Calculated properties

surface reaction Ir(CH$_{2}$CHCH$_{2}$)$_{2}$_ads → Ir(CH$_{2}$CHCH$_{2}$)(CH$_{2}$CHCH)_ads + H_ads on single-crystal Ir(211); rev-vdW-DF2 (remark: this method missed its lab check); activation barrier from the adsorbed reactant: 0.41 eV
dissociation of adsorbed SiH$_{3}$N(CH$_{3}$)$_{2}$ into adsorbed N(CH$_{3}$)$_{2}$ and SiH$_{3}$ on the Si-terminated CoSi$_{2}$(111) surface; RPBE//rev-vdW-DF2 (remark: the surface itself rearranges; only an estimate, as no saddle converged); activation barrier from the adsorbed reactant: 0.62 eV; energy of the transition state relative to the gas-phase reactant: 0.69 eV
the reaction Ru(C2H4)Cp(CO)2* → RuCp(CO)2* + C2H4* on Ru(10-11); RPBE//rev-vdW-DF2 (remark: a ligand is bound by another atom than usual; DFT didn't follow the whole path); activation barrier from the adsorbed reactant: 0.84 eV
SiF$_{3}$I* dissociation to SiF$_{3}$* and I* on C54-phase TiSi$_{2}$(131) with mixed Si/Ti termination (indexed with a < b < c); optB88-vdW//rev-vdW-DF2 (remark: the same calculation in rev-vdW-DF2 missed its lab check); activation barrier from the adsorbed reactant: 0.12 eV; energy of the transition state relative to the gas-phase reactant: -0.84 eV
dissociation of adsorbed MoNBr into adsorbed MoBr and N on Mo/N-terminated β-Mo$_{2}$N(001); r2SCAN+rVV10//rev-vdW-DF2 (remark: the same calculation in rev-vdW-DF2 missed its lab check; the surface itself rearranges); activation barrier from the adsorbed reactant: 0.84 eV
bond-breaking step that turns adsorbed AlHI$_{2}$ into adsorbed AlI$_{2}$ plus hydrogen adatom on Al/Co-terminated CoAl(110); r2SCAN+rVV10//rev-vdW-DF2 (remark: the same calculation in rev-vdW-DF2 missed its lab check; an adsorbate has partly split; only an estimate, as no saddle converged; the slab's lower magnetic state isn't used); activation barrier from the adsorbed reactant: 0.43 eV
dissociation of adsorbed SiI$_{2}$ into SiI* and I* on Si-terminated t-WSi$_{2}$(112) (tetragonal); r2SCAN+rVV10//rev-vdW-DF2 (remark: the same calculation in rev-vdW-DF2 missed its lab check; a pose with a barely broken bond is lower; the saddle is mainly another motion than the bond's breaking); activation barrier from the adsorbed reactant: 0.10 eV
bond-breaking step that turns adsorbed CH$_{3}$CH$_{2}$CH$_{2}$CH into adsorbed CH$_{3}$CH$_{2}$CH$_{2}$C plus hydrogen adatom on Ni/Si-terminated NiSi(111); RPBE//rev-vdW-DF2; activation barrier from the adsorbed reactant: 1.22 eV
cyclo[C(CH$_{2}$CH$_{3}$)(SiH$_{3}$)CHCHCHCH](ads) → cyclo[C(CH$_{2}$CH$_{3}$)(SiH$_{2}$)CHCHCHCH](ads) + H(ads) over Si-terminated NiSi$_{2}$ (111); rev-vdW-DF2 (remark: this method missed its lab check); activation barrier from the adsorbed reactant: 1.08 eV; energy of the transition state relative to the gas-phase reactant: 0.21 eV
the reaction Rh(C2H5)(CO)2* → Rh(C2H4)(CO)2* + H* on Al/Rh-terminated RhAl(110); r2SCAN+rVV10//rev-vdW-DF2 (remark: the same calculation in rev-vdW-DF2 missed its lab check; the barrier may be too low, as DFT didn't follow the whole path); activation barrier from the adsorbed reactant: 0.33 eV
the reaction AlCpCl* → AlCl* + (Cp)* on Al/Ir-terminated IrAl(110); RPBE//rev-vdW-DF2; activation barrier from the adsorbed reactant: 0.36 eV
transfer of one H atom from adsorbed Cp to the Mo(321) surface to leave adsorbed cyclo[CCHCHCHCH]; RPBE//rev-vdW-DF2; activation barrier from the adsorbed reactant: 0.68 eV
the reaction Ti(N(CH3)2)2Cl2* → Ti(N(CH3)2)Cl2* + N(CH3)2* on Al-terminated Al3Ti(110); r2SCAN+rVV10//rev-vdW-DF2 (remark: the same calculation in rev-vdW-DF2 missed its lab check); activation barrier from the adsorbed reactant: 0.70 eV; energy of the transition state relative to the gas-phase reactant: -1.60 eV
the reaction SiF2I2* → SiFI2* + F* on Co/Si-terminated CoSi(100); rev-vdW-DF2 (remark: this method missed its lab check; only an estimate, as no saddle converged); activation barrier from the adsorbed reactant: 0.61 eV; energy of the transition state relative to the gas-phase reactant: -0.65 eV
scission of AlF$_{2}$I* into AlFI* and F* on γ-TiAl(110) terminated by Al; RPBE//rev-vdW-DF2; activation barrier from the adsorbed reactant: 0.59 eV; energy of the transition state relative to the gas-phase reactant: -1.00 eV
elementary step HCpEt* → CpEt* + H* on the (0001) surface of cobalt, EtCpH: 1-ethylcyclopentadiene; optB88-vdW//rev-vdW-DF2 (remark: the same calculation in rev-vdW-DF2 missed its lab check); activation barrier from the adsorbed reactant: 0.35 eV; energy of the transition state relative to the gas-phase reactant: -1.31 eV